{"formula": "wurtzite GaN", "sg": "P6₃mc, no. 186", "case": "nearest-neighbor Si_Ga–In_Ga pair, charge +1, C1 symmetry, local vibrational mode: the 5th highest of 7, in a phonon gap", "xc": "DFT-r2SCAN", "vibration angle of the defect's Si atom with respect to the c-axis [deg]": 86}